Formula; Space group; System; Theory; Remark; Result; experimental value
tetragonal InAl₂As₃; #119; -; DFT-PBEsol; -; average volume per atom 24.5 Å³/atom; -
orthorhombic Cd₃SSeTe(100) slab; #44; 6.6 Å film; HSE06@PBE; -; electron affinity (EA) 3.97 eV; -
Ba2SrWO6; R-3; neutral Ba vacancy, 30-atom cell, from the pure elements; BLYP; doubtful: it includes the strain energy of another functional's geometry; formation enthalpy 8.58 eV; -
NbAs2; C2/m; (100) surface, 8.2 Å film; DFT-PBE; -; workfunction 4.57 eV; -
Nb5CN4; I4/m; (110) surface, 9.9 Å film; DFT-PBEsol; -; "mean nearest-neighbor separation 2.083 Å; geometric slab thickness excluding atomic radii 8.785 Å; min. internuclear distance 2.000 Å"; -
PdAu; R-3m; (11-20) surface, 9.9 Å film; DFT-PBEsol; -; workfunction 5.14 eV; -
orthorhombic ordered Hf₀.₇₅Zr₀.₂₅C; #47; sodium atom occupying a zirconium lattice site, 1 in 4; DFT-PBE; -; near-Fermi-level density of states (DOS, window half-width ≈ 0.4 eV) 0.260 states/eV per atom; -
galena (PbS); -; (001) surface, 12.0 Å film; DFT-PBE; -; VBM depth below vacuum 4.49 eV; PbS (Fm-3m): ionisation energy 5 eV (photoemission threshold)
rhombohedral ordered In₀.₅Ga₀.₅Se; #160; -; PET-OMAD-S+D3(BJ) (machine-learned potential); -; "polycrystalline shear modulus in the Voigt-Reuss-Hill approximation 19.97 GPa; Young's modulus (Voigt–Reuss–Hill average) 50.49 GPa; elastic stiffness constant C11 79.85 GPa; elastic stiffness constant C12 28.32 GPa; elastic stiffness constant C13 16.26 GPa; elastic stiffness constant C33 51.25 GPa"; -
tetragonal Sc₂InN₃; #139; silicon atom occupying a nitrogen lattice site (next to 4 In and 2 Sc), 1 in 15; DFT-PBE; doubtful; net spin magnetization integrated over the cell 1 μ_B; -
rhombohedral ordered Mg₀.₅Cd₀.₅S₀.₅Te₀.₅(112̄0) slab; #160; 8.6 Å film; hybrid DFT (HSE06); -; electron affinity (EA) 3.58 eV; -
GeSi9; Cm; Ga substituting for Si (site 6 of 9), 1 in 27; DFT-PBE; -; energy of substitution 0.63 eV; -
trigonal W₂MoN₃; #156; zirconium atom occupying a tungsten lattice site (site 1 of 4), 25% Zr; DFT-PBE; -; near-Fermi-level density of states (DOS, window half-width ≈ 0.4 eV) 0.665 states/eV per atom; -
zinc-blende SnC(110) slab; -; 5.3 Å film, hydrogen-capped; DFT-PBEsol; -; surface formation energy with respect to the bulk and H₂ molecules -0.222 J/m²; -
In2SiGeO7; Cm; -; MACE-MPA-0 (machine-learned potential); -; average volume per atom 12.9 Å³/atom; -
monoclinic Mg₅AgAuZn₅; #6; -; DFT-PBE; -; average volume per atom 18.3 Å³/atom; -
trigonal ordered GaP₀.₅As₀.₅; #156; -; HSE06@PBE; -; computed Eg (direct) 1.531 eV; GaP0.5As0.5 (alloy, F-43m): smallest direct gap 2.04 eV (polycrystal, 1e+17 carriers per cm³, 300 K, electroreflectance)
ordered GaP₀.₅Sb₀.₅; -; thin (112̄0)-oriented layer, about 8 Å thick, with As for the outermost Sb; r2SCAN+D3(BJ); -; VBM depth below vacuum 5.41 eV; -
GeSi2N4; Pm; S substituting for N (site 4 of 8), 1 in 16; DFT-PBE; -; "unit-cell parameter a 7.891 Å; b 3.029 Å; c 8.071 Å; avg. dopant–NN distance (3 neighbors) 2.202 Å; relative change in volume per atom 4.406 %"; -
monoclinic ordered Cd₀.₂₅Hg₀.₅Zn₀.₂₅S(010) slab; #8; 10.3 Å film; DFT-PBE; -; VBM depth below vacuum 5.79 eV; -
V2AlC MAX phase; P63/mmc; Ga substituting for Al, 1 in 8; DFT (r2SCAN); -; energy of substitution 0.06 eV; -
trigonal ordered Cd₀.₂₅Zn₀.₇₅O; #156; neutral zinc vacancy (site 1 of 3), 32-atom cell; DFT-PBE; doubtful: the moment doesn't fit the electron count, so bands are partly filled on this k-mesh; "net spin magnetization integrated over the cell 1.76 μ_B; maximum local spin moment 0.277 μ_B"; -
tetragonal Mg₂Mn₂N; #123; neutral manganese vacancy (10-fold site), 30-atom cell, from the pure elements; DFT-PBE; not the ground state; formation enthalpy 1.47 eV; -
WMoO4; P-6m2; neutral O vacancy (next to 3 W), 24-atom cell; r2SCANh; -; "computed widest DOS gap near the Fermi level EF 0.564 eV; computed energy gap between occupied and unoccupied states 0.564 eV"; -
rhombohedral ordered Cd₀.₅Zn₀.₅S₀.₅Se₀.₅(112̄0) slab; #160; 4.0 Å film; DFT-PBEsol; -; specific surface energy 0.26 J/m²; -
monoclinic ordered InAl₀.₅Ga₀.₅O₃; #8; -; DFT-PBEsol; -; "mean nearest-neighbour (NN) distance of gallium for a coordination number of 4 1.881 Å; mean nearest-neighbour (NN) distance of aluminum for a coordination number of 4 1.928 Å"; -
monoclinic TaMoS₄; #12; -; rev-vdW-DF2; -; average volume per atom 18.6 Å³/atom; -
Na2AlGaSi4O12; C2; -; r2SCAN+rVV10; doubtful: it includes the strain energy of another functional's geometry; ΔE_mix vs. C2/c NaAlSi₂O₆ and C2/c NaGaSi₂O₆ 0.436 meV/atom; -
Ba3SrTaNbO9; P3m1; -; mBJ; doubtful; orientationally averaged effective hole mass (harmonic average) 2.362 mₑ; -
C11b WSi₂; -; aluminum atom occupying a silicon lattice site, 1 in 18; DFT (r2SCAN); doubtful; near-Fermi-level density of states (DOS, window half-width ≈ 0.4 eV) 0.146 states/eV per atom; -
orthorhombic ordered Ba₀.₅Ca₀.₅AlGa₃; #21; -; DFT-PBE; -; average volume per atom 22.1 Å³/atom; -
tetragonal Cd₃SnTe₄; #123; bismuth atom occupying a tin lattice site, 1 in 4; DFT (r2SCAN); doubtful: the cell's symmetry or starting geometry may have kept it from a lower structure; avg. dopant–NN distance (6 neighbors) 3.111 Å; -